When bis(tert-butylimido)bis(dimethylamido)molybdenum adsorbed on a full inhibitor layer of 3-hexyne (bound by hexyne → C6H9* + ½ H2; 3.3 per nm²) on clean Mo(110) (cell footprint 1.54 nm²) is calculated with r2SCAN+rVV10 (remark: not checked against measurements), the molecular adsorption energy (negative if bound) is -0.80 eV.
We ran harmonic transition-state theory on rev-vdW-DF2 on the reaction RuO3* → RuO2* + O* on Ru(0001) precovered with 15.7 Si per nm² (1.02 nm² cell) (remark: this method missed its lab check on clean surfaces' barriers; the surface itself rearranges; an adsorbed state may be short-lived; the barrier may be far too high, as the path may not begin at the reactant's lowest pose; the layer is metastable; only an estimate, as no saddle converged) and found that its log10 of the forward rate constant in s⁻¹ (200 °C) is 8.9, its log10 of the forward rate constant in s⁻¹ (300 °C) is 9.7 and its log10 of the forward rate constant in s⁻¹ (400 °C) is 10.2.
When the reaction CH2OH* → CH2* + OH* on Hf/N-terminated HfN(100) is calculated with harmonic transition-state theory on rev-vdW-DF2 (remark: this method missed its lab check on barriers; the program warned about an electronic state), the log10 of the forward rate constant in s⁻¹ (200 °C) is 8.8, the log10 of the forward rate constant in s⁻¹ (300 °C) is 9.6, the log10 of the forward rate constant in s⁻¹ (400 °C) is 10.2 and the log10 of the backward rate constant in s⁻¹ (300 °C, per site at unit coverages) is -1.7.
We ran r2SCAN+rVV10 on the band of the Si-O stretch of OH bonded to Mo and Si (mixed with the motion of the slab's own bonds; one mode per cell) at the reacting site before the step O-H* + O-MoCl4* → (O)2MoCl3* + HCl (earlier: MoCl5 binds at O-H and loses Cl as HCl) on a-SiO$_{2}$ terminated by OH at an areal density of 4.1 nm⁻² (cell covering 1.5 square nanometres) (remark: one small patch, and a learned potential made the glass; less sure, as it couples to atoms that were held) and found that its share of the named motion in the band is 46 %.
When β-Ta$_{2}$H is calculated with RPBE//rev-vdW-DF2 (remark: not checked against measurements), the harmonic free energy of formation at 200 °C (from solid Ta and H2 gas at 1 bar) is 0.027 eV/atom, the harmonic free energy of formation at 300 °C (from solid Ta and H2 gas at 1 bar) is 0.054 eV/atom and the harmonic free energy of formation at 400 °C (from solid Ta and H2 gas at 1 bar) is 0.081 eV/atom.
We ran HSE06 on r2SCAN geometries on a Zn atom (bonded to 4 O; to 5 O without the defect; 3.44 Å from the defect) at an O vacancy (charge +2; the missing O was bonded to 2 In and 1 Ga; nearest metals Ga at 2.4 Å, In at 2.6 Å, Ga at 3.2 Å, In at 3.3 Å and Zn at 3.4 Å) in amorphous In-Ga-Zn oxide (In:Ga:Zn = 3:1:2) (remark: such values missed their lab check; a learned potential made the glass) and found that its quadrupole coupling C_Q of ⁶⁷Zn is -30.7 MHz.
We ran DFT (LDA) on tetragonal HfO$_{2}$ (P42/nmc) with cation sites 6.25% occupied by La and O sites 1.56% vacant for compensation and 1.56% vacant uncompensated (0 GPa, Hf$_{30}$La$_{2}$O$_{62}$ quasirandom supercell, single configuration) (remark: not checked against measurements; the tetragonal cell is distorted, and is tetragonal only on average) and found that its shortest edge of the pseudocubic cell is 5.061 Å, its middle edge of the pseudocubic cell is 5.064 Å and its longest edge of the pseudocubic cell is 5.091 Å.
We ran ωB97X-D3(BJ) on gaseous MoEtCl3⁻ (quartet, anion of: trichloro(ethyl)molybdenum) and found that its zero-point energy is 1.831 eV.
When Bi$_{2}$Ta$_{3}$S$_{6}$ in No. 193 is calculated with DFT-r2SCAN, the lattice constant a is 5.750 Å and the lattice constant c is 17.444 Å.
When an O atom (neighbours Zn at 1.97 Å (which has 4 O), Zn at 2.02 Å (4 O), Zn at 2.04 Å (4 O), Zn at 2.12 Å (3 O); 2.35 Å from the defect) with the most spin in its sphere at an O vacancy holding two H (charge +1; as two H on metals; the missing O was bonded to 4 Zn; nearest metals Zn at 1.8 Å, Zn at 1.9 Å, Zn at 2.3 Å, Zn at 2.4 Å and Zn at 3.1 Å) in amorphous In-Zn oxide (In:Zn = 1:5) is calculated with DFT-r2SCAN (remark: a learned potential made the glass; the structure isn't a minimum in HSE06; this form is never the stable one in HSE06), the isotropic ¹⁷O hyperfine coupling is -37.0 MHz, the principal ¹⁷O hyperfine value (smallest in size) is -9.0 MHz, the principal ¹⁷O hyperfine value (middle in size) is -9.0 MHz and the principal ¹⁷O hyperfine value (largest in size) is -92.0 MHz.
We ran r2SCAN+rVV10 on strontium substituted on the hafnium site at the 180° domain wall on (100) in ferroelectric Pca2_1 HfO$_{2}$ (tetragonal mode preserved across the wall, polar layers in registry, charge state -2, defect at (0, 0, 0) in the nonpolar parent cell, one defect per 51 Å² of wall, wall motion with O remaining inside its cation tetrahedron) (remark: not checked against measurements; the fixed cell favours places midway through a step; depends on the cell's width; uncorrected for its images' field, which can attract the wall) and found that its barrier for the wall to step through the defect (easier direction) is 0.005 eV, its barrier for the wall to step through the defect (harder direction) is 0.005 eV, its highest overall climb for the wall to pass the defect (easier direction) is 0.491 eV and its highest overall climb for the wall to pass the defect (harder direction) is 0.500 eV.
We ran DFT-PBEsol on the band of the Si-O stretch of O bonded to two Hf and Si (mixed with the skeletal bend at Si bonded to three C and O; one mode per cell) at the reacting site after the step SiMe3(NMe2) → SiMe3* + NMe2* on adsorbate-free (-111) face of monoclinic-phase HfO$_{2}$ (cell covering 1.3 square nanometres) (remark: such values missed their lab check in r2SCAN+rVV10; the product may have lower forms) and found that its harmonic wavenumber is 861 cm-1.
When the perovskite compound LaScO$_{3}$ (monodomain (110) epilayer at 0 K, -2% equibiaxial strain, Pnma, pseudocubic a ≤ b, fixed-strain boundary conditions) is calculated with r2SCAN+rVV10 with PBEsol's Born charges and ε∞ (remark: not checked against measurements), the lowest principal static permittivity is 25.5, the middle principal static permittivity is 27.4 and the highest principal static permittivity is 28.3.
We ran DFT-HSE06 on a lithium-for-gallium substitution (LiGa) in GaN (charge +1, spin 3/2, about Cs symmetry, nucleus: Ga with 4 N at 1.92 to 1.96 Å, 3.84 Å from the atom with the most spin, mean of 3 alike) (remark: a lower, rearranged state exists; the ground state is unsure; the isotropic part lacks core polarization) and found that its isotropic ⁶⁹Ga hyperfine coupling a is -12.2 MHz and its axial ⁶⁹Ga hyperfine coupling b (A∥ = a + 2b) is 0.61 MHz.
When the etch step *AlF2 + *F → AlF3(g) (the Al is an adatom, and takes F from the terrace) on RuAl(110) with 1.0 F per nm² on its terrace (1.00 nm² cell) is calculated with r2SCAN+rVV10 (remark: not checked against measurements; r2SCAN+rVV10's magnetism here may be an artefact), the activation barrier is 0.26 eV, the reverse barrier (from the adsorbed products) is 0.63 eV and the overall barrier (largest rise from any state to a later one, desorption included) is 1.85 eV.
We ran r2SCAN+rVV10 on HNMe2 adsorbed on Si(100)-(2×1), with one Cl on each dimer atom (coverage 0.85 per nm², intact) (remark: not checked against measurements) and found that its adsorption energy (negative if bound) is -0.27 eV.
We ran transition-state theory on rev-vdW-DF2//r2SCAN+rVV10 on the reaction [C5H14NSi]* + TaCl5 → Cl* + [C5H14NSi]TaCl4* at a full inhibitor layer of (dimethylamino)trimethylsilane (bound by SiMe3(NMe2) → SiC5H14N* + ½ H2; 2.0 per nm²) on clean W(110) (supercell area 1.48 nm², p$_{gas}$ = 10 Pa) (remark: not checked against measurements; an unconfirmed saddle; its electronic state is in doubt; other bonds change too; the product can fall back, so it assumes a further step that takes 1 s; with estimated vibrations) and found that its log10 of the net rate per site in s⁻¹, ignoring competing reactions (250 °C) is -3.5, its log10 of the net rate per site in s⁻¹, ignoring competing reactions (400 °C) is -3.1 and its log10 of the net rate per site in s⁻¹, ignoring competing reactions (550 °C) is -4.5.
We ran ωB97M-V//ωB97X-D3(BJ) on the gas-phase dissociation TaCl4(NEtMe)⁻ → TaCl4 + NEtMe⁻ (remark: not checked against measurements) and found that its dissociation energy at 0 K is 4.72 eV.
We ran rev-vdW-DF2 on Cu(CH$_{3}$C(CH$_{2}$)CH$_{3}$)* → Cu* + CH$_{3}$C(CH$_{2}$)CH$_{3}$* on θ-CuAl$_{2}$(001) (Al termination) (remark: this method missed its lab check; the saddle has no imaginary mode on a rigid slab; the saddle is mainly another motion than the bond's breaking) and found that its activation barrier from the adsorbed reactant is 0.83 eV.
We ran LAK on r2SCAN geometries on a Zn atom (bonded to 4 O; 3.45 Å from the defect) at interstitial H (charge -1; as a hydroxyl; nearest metals Ga at 2.4 Å, In at 2.7 Å, In at 2.8 Å, Ga at 3.1 Å and Zn at 3.4 Å) in a-InGaZnO (In:Ga:Zn = 1:3:2) (remark: such values missed their lab check; a learned potential made the glass; metals trap two of the electrons, and in HSE06 such forms are almost never as stable as charge +1) and found that its quadrupole coupling C_Q of ⁶⁷Zn is 17.4 MHz.
We ran r2SCAN molecular dynamics on one impact of a neutral 5 eV Cl atom on clean Cu(111) (at normal incidence, aiming point 0.1 Å from the highest Cu atom, line of incidence 0.10 Å from surface Cu and 1.36 Å from Cu at a depth of 2.1 Å, substrate at 0 K, depths relative to the highest substrate atom, positive into the substrate) (remark: one trajectory, not a mean) and found that its depth of the projectile (at 1.3 fs) is -3.27 Å, its depth of the projectile (at 11.5 fs) is -2.64 Å, its depth of the projectile (at 21.1 fs) is -2.01 Å, its depth of the projectile (at 30.8 fs) is -1.52 Å, its depth of the projectile (at 41.4 fs) is -1.61 Å and its depth of the projectile (at 67.6 fs) is -2.24 Å.
When rock salt Al0.67Sc0.33N with Be on 12.5% of the cation sites and compensating vacancies on 4.17% of the N sites (stress-free, one quasi-random Al26Sc16Be6N46 cell) is calculated with r2SCAN+rVV10, the effective coordination number of N is 4.9 and the mean bond length of N is 2.020 Å.
When the product complex of the gas-phase ligand exchange Cu(acac)2 + AlCl3 → Cu(acac)Cl + Al(acac)Cl2 (doublet; acac: acetylacetonate) is calculated with r2SCAN-D4//ωB97X-D3(BJ) (remark: not checked against measurements), the enthalpy at 298 K relative to the separated reactants is -172.8 kJ/mol.
We ran transition-state theory on rev-vdW-DF2//r2SCAN+rVV10 on the reaction Cl* + H* → HCl(g) (recombinative desorption) at neighbouring atoms of two dimers in one row (Si-Cl and Si-H) on H-terminated Si(001)-(2×1) apart from the reaction site, with one subsurface As atom directly below the reaction site (cell cross-section 2.36 nm² parallel to the surface) (remark: r2SCAN+rVV10 missed its lab check on barriers; the products lie above the transition state) and found that its log10 of the rate constant of crossing the barrier in s⁻¹ (400 °C) is -0.5, its log10 of the rate constant of crossing the barrier in s⁻¹ (600 °C) is 2.7, its log10 of the rate constant of crossing the barrier in s⁻¹ (800 °C) is 4.7 and its log10 of the rate constant of crossing the barrier in s⁻¹ (1000 °C) is 6.0.
When gaseous YCl3(C2H4) (name: trichloro(ethylene)yttrium) is calculated with binary-encounter-Bethe (BEB) theory on Hartree-Fock orbitals with an ωB97M-V threshold (remark: not checked against measurements; Hartree-Fock's electronic state may differ from DFT's), the peak total electron-impact ionization cross section is 17.7 Å² and the electron energy at the peak of the ionization cross section is 72 eV.
We ran DFT-r2SCAN on a freestanding 0.42 nm (110) film of RhAl in No. 221 (2-atomic-layer film with current flowing along [1-10] at 300 K) (remark: not checked against measurements) and found that its ballistic conductance per width (Fermi level shifted by -0.2 eV) is 5.10 G₀/nm, its ballistic conductance per width (Fermi level shifted by -0.1 eV) is 5.45 G₀/nm, its ballistic conductance per width (Fermi level shifted by +0.1 eV) is 5.96 G₀/nm and its ballistic conductance per width (Fermi level shifted by +0.2 eV) is 6.61 G₀/nm.
When Co(iPr-amd)2 adsorbed on Co/Si-terminated CoSi2(110) (iPr-amd: N,N'-diisopropylacetamidinate) is calculated with RPBE//rev-vdW-DF2 (remark: the same calculation in rev-vdW-DF2 missed its lab check; may be bound too weakly, as this method favours another spin), the adsorption energy (negative if bound) is 0.94 eV and the formation energy (against Co(s), CH4(g), NH3(g) and H2(g)) is 19.38 eV.
When a Zn atom (bonded to 5 O; 3.29 Å from the defect) at interstitial H (charge -1; as H on metal; nearest metals Zn at 1.6 Å, In at 2.0 Å, Zn at 2.3 Å, Zn at 2.8 Å and In at 3.3 Å) in amorphous oxide of In and Zn in the atomic ratio 1:2 is calculated with HSE06 on r2SCAN geometries (remark: such values missed their lab check; a learned potential made the glass; usually not the lowest form at this charge), the quadrupole coupling C_Q of ⁶⁷Zn is 12.5 MHz.
We ran transition-state theory on ωB97M(2)//PBE0-D3(BJ) on the gas-phase reaction Si(NMe2)3(NEtMe) → Si(NHMe)(NMe2)3 + C2H4 (remark: not checked against measurements) and found that its log10 of the high-pressure rate constant in s⁻¹ (200 °C) is -18.6, its log10 of the high-pressure rate constant in s⁻¹ (300 °C) is -13.1 and its log10 of the high-pressure rate constant in s⁻¹ (400 °C) is -9.1.
When wurtzite ZnO with Mg on 50% of the cation sites ((0001) film at -2% biaxial strain, one quasi-random Zn24Mg24O48 cell, lowest unconstrained path found for polarization reversal in 48 formula units) is calculated with DFT-r2SCAN (remark: not checked against measurements), the switching barrier is 60.3 meV per formula unit.
We ran HSE06 ΔSCF on r2SCAN geometries on a Ga atom (neighbours O at 1.81, 1.89, 2.01 and 2.15 Å; H at 1.67 Å; nearest metal Zn at 3.11 Å; 1.67 Å from the defect) at an O vacancy holding one H (charge -1; as H on metal; the missing O was bonded to 1 In and 2 Ga; nearest metals Ga at 1.7 Å, Ga at 1.8 Å, In at 2.5 Å, Ga at 3.4 Å and Zn at 3.4 Å) in amorphous InGaZnO4 (cooled at 270 K/ps) (remark: not checked against measurements; a learned potential made the glass; metals trap two of the electrons, and in HSE06 such forms are almost never as stable as charge +1; includes a lasting rearrangement of the glass; without the cell's charged background, about 0.2 eV higher per unit of positive charge) and found that its core-level Ga 2p binding-energy shift (relative to its element's mean in the defect-free film) is 0.12 eV.
When the aqueous cleavage of the Si-N bond of Si(OH)3-NHSiF3 (a cluster model of silicon nitride) by OH⁻ (3 further explicit waters, etchant at 1 mol/L, associative path) is calculated with ωB97M-V/SMD//B3LYP-D4 (remark: this method missed its lab check; a lower path may exist; ωB97M-V's Si-N barriers are far below those from measured etch rates), the gas-phase electronic part of the Gibbs energy barrier at 25 °C is 131.4 kJ/mol, the continuum solvation part of the Gibbs energy barrier at 25 °C is -57.2 kJ/mol, the zero-point part of the Gibbs energy barrier at 25 °C is -2.0 kJ/mol, the thermal enthalpy part of the Gibbs energy barrier at 25 °C is -3.5 kJ/mol and the entropic (-TΔS) part of the Gibbs energy barrier at 25 °C is 9.7 kJ/mol.